DFT results

* an O vacancy with added 2 H near the interface of amorphous Al2O3 on amorphous InGaZnO4, 0.2 Å into the amorphous InGaZnO4 from interface 1: r²SCAN (remark: one site in one model; a lower structure may be missing; includes a wider rearrangement of the stack; not checked against measurements) binding energy (positive if bound) relative to 2 separate atoms of interstitial H 4.7 Å into the amorphous InGaZnO₄, Fermi level at the CBM of amorphous InGaZnO₄ -1.33 eV